First-principles data

Q: What does r2SCAN give for a neutral Cu vacancy in CuGaCl2I2 (P1) (36-atom cell)?
A: The mean outward shift of the defect site's first shell of neighbours is 0.075 Å and the largest shift of a host atom is 0.297 Å.

Q: What does HISS give for the (110) surface of PdCrO4 (I41md) (8.9 Å film)?
A: The ionization potential is 8.70 eV.

Task: estimate the HSE12 result for the (100) surface of HgPtCs₂Br₆ (I4/mmm, #139) (t_film = 3.9 Å).
Answer: ionization potential 6.45 eV

Task: estimate the MACE-MPA-0 (machine-learned potential) result for a neutral Co-on-W antisite in WCo2Ga (P4/mmm) (32-atom cell, from the pure elements).
Answer: formation energy 0.43 eV

Task: estimate the PBEsol result for germanium replacing silicon in Os₂YbSi₂ (I4/mmm, #139) (on 1 of 10 sublattice sites).
Answer: substitution energy 0.67 eV

Task: estimate the r2SCAN result for Nb6AlGaC2 (Amm2).
Answer: density 7.539 g/cm³, mean distance to the nearest neighbour 2.289 Å, lattice constant a 8.467 Å, lattice constant b 3.264 Å, lattice constant c 10.81 Å and mean distance from Ga to its 8 nearest neighbours 2.719 Å

Task: estimate the PBEsol result for the (100) surface of InNiCoSb (P2₁, #4) (t_film = 14.6 Å).
Answer: calculated band gap 0.00 eV

Task: estimate the HSE06 result for a neutral gallium-on-aluminum antisite defect (site 2 of 4) in Al₄GaInAs₆ (Pm, #6) (24 atoms/cell).
Answer: calculated widest gap near the Fermi level 1.758 eV and calculated gap between filled and empty levels 1.758 eV

Task: estimate the r2SCAN+SOC result for the (100) surface of Zn₂WTi₅ (I4/mmm, #139) (t_film = 4.5 Å).
Answer: work function 4.27 eV

Q: What does PBEsol give for the (11-20) surface of NiAgCu2 (R3m) (3.9 Å film)?
A: The work function is 4.54 eV.

Task: estimate the r2SCAN+rVV10 result for the (001) surface of CoGeO3 (C2/c) (4.9 Å film) (remark: doubtful: it includes the strain energy of another functional's geometry).
Answer: surface energy 1.31 J/m²

Task: estimate the HSE06+D3 result for a nanosheet of W₂S₃Te (P2/m, #10) (N = 2 layers).
Answer: calculated band gap 1.84 eV

Task: estimate the r2SCAN+SOC result for GaHf₂N (R3m, #160).
Answer: density of states within about 0.4 eV of the Fermi level 0.322 states/eV per atom

Q: What does PBEsol give for RuMo₄Nb₅ (P4/mmm, #123)?
A: The density of states within about 0.2 eV of the Fermi level is 0.576 states/eV per atom.

Task: estimate the PBEsol result for a neutral vacancy on the silicon sublattice (site 2 of 7) in Ge₃Si₁₃ (P1, #1) (supercell size: 32 atoms, chemical potential limit: Si-rich).
Answer: formation energy 3.07 eV

Task: estimate the HSE06 result for Al substituting for Si (5-fold site) in La2AuCu4Si3 (C222) (1 in 9).
Answer: density of states within about 0.4 eV of the Fermi level 0.336 states/eV per atom

Task: estimate the r2SCAN result for Pd₄Pt₄WMo₂Cr (Pmm2, #25).
Answer: density of states within about 0.4 eV of the Fermi level 0.664 states/eV per atom, spin polarisation near the Fermi level 13.78 % and largest spin moment on one atom 2.787 μB

Q: What does PBEsol give for the (100) surface of Zn₄Rh₂Y (P4₂/mnm, #136) (t_film = 14.7 Å)?
A: The density of states within about 0.2 eV of the Fermi level is 0.383 states/eV per atom.

Q: What does PBEsol give for Nb6Mo5Pt (Immm)?
A: The bulk modulus is 236 GPa.

Q: What does TASK give for the (010) surface of LuHOSe (P2₁/m, #11) (t_film = 3.9 Å)?
A: The electron affinity is 0.85 eV.

Task: estimate the r2SCAN result for a neutral tin-on-iodine antisite defect (4-fold site) in SnTl₂HgI₄ (C2/m, #12) (24 atoms/cell).
Answer: mean outward shift of the defect site's first shell of neighbours 0.218 Å and largest shift of a host atom 1.507 Å

Q: What does PBEsol give for palladium replacing gold in Zn₅AuSr₂ (P2₁/m, #11) (on 1 of 4 sublattice sites)?
A: The substitution energy is 0.24 eV.

Q: What does r2SCAN give for Au substituting for Fe in rhombohedral BiFeO3 (R3c) (1 in 8)?
A: The net spin moment of the cell is 3 μB and the largest spin moment on one atom is 3.883 μB.

Q: What does r2SCAN give for the (100) surface of HfNiAs₂ (P4/nmm, #129) (t_film = 9.5 Å)?
A: The mean distance to the nearest neighbour is 2.494 Å, the distance between the film's outermost nuclei is 8.082 Å and the shortest distance between two atoms is 2.242 Å.

Task: estimate the PBE0-1/3 result for ZnMnSr₂O₂S₂ (Cm, #8).
Answer: calculated widest gap near the Fermi level 4.663 eV, calculated gap between filled and empty levels 4.663 eV and largest spin moment on one atom 4.441 μB

Task: estimate the PBEsol result for a neutral vacancy on the copper sublattice in AlZn₂Cu (I4/mmm, #139) (36 atoms/cell).
Answer: density of states within about 0.4 eV of the Fermi level 0.328 states/eV per atom

Q: What does r2SCAN give for a neutral vacancy on the gallium sublattice (10-fold site) in Ga₄PdRh₂Y (R3̄m, #166) (32-atom host supercell, chemical potentials taken from the elemental phases) (remark: doubtful)?
A: The formation energy is 1.35 eV.

Task: estimate the HSE06 result for a neutral Ca vacancy in Ca2NiZn7 (P-4m2) (30-atom cell, from the pure elements) (remark: doubtful: it includes the strain energy of another functional's geometry).
Answer: formation energy 2.78 eV

Task: estimate the r2SCAN result for Cu substituting for Pd in Y2PdGa (P21/m) (1 in 8).
Answer: lattice constant a 5.929 Å, lattice constant b 4.477 Å, lattice constant c 7.481 Å, mean distance from the doped site to its 9 nearest neighbours 2.963 Å and change in volume per atom -0.122 %

Task: estimate the r2SCAN result for tin replacing iron in Fe₂MgO₄ (P2/m, #10) (on 1 of 8 sublattice sites).
Answer: net spin moment of the cell 4 μB and largest spin moment on one atom 3.686 μB

Task: estimate the WC result for trigonal BaSi₂.
Answer: density of states within about 0.4 eV of the Fermi level 0.357 states/eV per atom

Task: estimate the MACE-MPA-0 (machine-learned potential) result for Al₅Ir₆Zr (Cmmm, #65) (remark: without LO-TO splitting).
Answer: highest zone-center phonon frequency 375 cm⁻¹